Simulation summary

compound & space group & theory & shear elastic modulus [GPa] & elastic modulus (E) [GPa] \\
\hline
Ta$_{2}$Nb$_{3}$C$_{4}$ & C2/m, No. 12 & r2SCAN meta-GGA & 169 & 418 \\
Ba$_{4}$Ag$_{4}$Si$_{2}$Te$_{9}$ & Pbam, No. 55 & r2SCAN meta-GGA & 18 & 47 \\